compound, space group, experiment, method, remark, result
La3N2, R-3m, -, HSE06+D3(BJ), -, "near-Fermi-level density of states (DOS, window half-width ≈ 0.2 eV) 0.481 states/eV per atom; Hill shear modulus 15.58 GPa; Young's modulus E in the Hill approximation 43.28 GPa; C11 127.7 GPa; C12 54.46 GPa; C13 25.06 GPa"
wurtzite-stannite Ag2ZnSiS4, -, -, SCAN+rVV10, doubtful: it includes the strain energy of another functional's geometry, E_f -0.62 eV per atom
lead niobate, No. 12, "PbNb2O6 (phase not stated): refractive index = 2.6 (at 671 nm, greatest principal value)", HSE06+BSE, -, Eb (lowest direct exciton) 0.510 eV; energy of the first bright exciton 3.488 eV; refractive index at 589 nm including excitonic effects 2.367
KAu3S2, P-3m1, -, DFT (PBEsol), -, calculated minimum direct energy gap 1.627 eV
Au1 La1 Y1 Zn1, No. 216, -, HSE06 hybrid DFT, -, softest optical mode frequency at q = 0 (negative if unstable) 54.81 1/cm
Cd1 O4 Sc2, No. 111, -, MS2, doubtful: it includes the strain energy of another functional's geometry, E_f -2.58 eV per atom
Fe3 N2, No. 139, -, r2SCAN meta-GGA, not the ground state, a-axis length 2.910 Å
Sc8SiC5, I-4, -, HSE06 hybrid DFT, -, E_f -0.56 eV per atom
FeMn3B2, Fmm2, -, HSE12s, -, cell volume per atom 8.3 Å³/atom
Mg2 P2 Zn1, No. 156, -, HSE06 hybrid DFT, -, calculated VBM–CBM gap 1.63 eV
Al1 Co2 La2 Si1, No. 99, -, MACE-MPA-0 (machine-learned potential), -, cell volume per atom 20.9 Å³/atom
La1 Li1 Mg1 Pd2, No. 22, -, r2SCAN meta-GGA, -, ρ_calc 6.226 g/cm3; ⟨dNN⟩ 2.791 Å; mean bond length at the Mg site for 8-fold coordination 2.769 Å; mean bond length at the Li site for 8-fold coordination 2.769 Å